[r2SCAN meta-GGA] α-quartz germania (No. 152), defect pair of F replacing O and H at an interstitial site, charge 0, C1 symmetry, atom: the defect's F, with 1 Ge and 1 H as neighbours: ∠Ge–F–H = 90 deg